First-principles data

At the SevenNet-0 (machine-learned potential) level, a neutral Co vacancy (site 4 of 7) in Co13Ni3 (Amm2) (32-atom cell, Ni-rich) shows an E_f of 1.02 eV.
According to PBEsol+DMFT, the (001) surface of CrAl8 (I4/mmm) (7.8 Å film) has a calculated band gap Eg of 0.00 eV.
According to r²SCAN, AlGe9Si2 (P1, no. 1) (pair in the close arrangement) has an a-axis length of 7.927 Å, a lattice constant b of 8.007 Å, a unit-cell edge length c of 10.63 Å and a closest separation of the Al atom pair of 2.608 Å.
At the HSE06 level, the (001) surface plane of CaO2 (Immm, no. 71) (d_slab = 11.4 Å) shows an average nearest-neighbor distance ⟨dNN⟩ of 1.766 Å, a height difference between the highest and lowest nuclei in the film of 9.175 Å and a smallest interatomic separation of 1.465 Å.